DFT results

compound  symmetry  case  theory  remark  result
Ir-Co-Al compound IrCo$_{2}$Al  Immm  (010)-oriented surface, 8.2 Å thick layer  PW91  doubtful: it includes the strain energy of another functional's geometry  surface energy 1.8 J/m2
InGaAsSb  P3m1  neutral Sb-on-Ga antisite, 36-atom cell  DFT-PBEsol  doubtful  net spin moment of the cell 0.407 μB; largest spin moment on one atom 0.029 μB
scandium orthoaluminate (ScAlO$_{3}$)  R3c  -  r2SCAN+D3(BJ)  -  mean electron mass 3.15 m_e
Sn$_{2}$TiSSe$_{5}$  Cm  2D form, 2 ML  PBE+D3(BJ)  -  mean distance to the nearest neighbour 2.596 Å; height between the outermost atoms 9.245 Å; mean spacing of the layers 5.988 Å